DFT results

Ba₂CrS₃ in Pnma
functional: r2SCAN+rVV10
nearest neighbours (Cr–S): 2.38 Å
nearest neighbours (Ba–S): 3.07 Å

Zn4O3S in I-42m
functional: r2SCAN
field gradient Vzz (Zn): 2.38 ×10²¹ V/m²
field gradient's asymmetry (Zn): 0.02
quadrupole coupling size (Zn): 7.01 MHz
highest NQR line (Zn): 2.10 MHz
field gradient Vzz (S): 0.79 ×10²¹ V/m²
field gradient's asymmetry (S): 0.00